We ran DFT-r2SCAN on the (110) L12 Ni3Ge surface and found that its work function is 4.69 eV.
When SrMgV(PO4)2 (#2) is calculated with r²SCAN+U, the shear modulus is 42 GPa and the Young's modulus is 107 GPa.
When TiTaSe (#129) is calculated with DFT-r2SCAN, the energy of formation is -0.85 eV per atom.
When Li2ZnGeSe4 (#82) is calculated with DFT-r2SCAN, the density is 4.16 g/cm³ and the cohesive energy is 3.24 eV/atom. As measured, Li2ZnGeSe4 (monoclinic, Pc) has a density of 4.193 g/cm³ (calculated from X-ray cell).